Calculated properties

compound & case & functional & remark & Bader atomic charge of Si [e] & total Bader charge of the ligands [e] & outward displacement of the Si atom [Å] & minimum Si-surface bond length [Å] & CN of Si to the surface (remaining bonds, excluding ligands) \\
\hline
amorphous SiO2 with 1.4 free OH per nm² & top Si atom (originally bonded to 4 O) carrying 3 CF3COO (the surface has 3 H on its O atoms), 1.45 nm² cell & r2SCAN+rVV10 & a state may be metastable; another bridge of the slab opens too; one patch of a glass that a learned potential made; the site is in a strained three-membered ring; the surface is metastable, as it has a lower form & 3.34 & -2.55 & 2.06 & 1.58 & 1 \\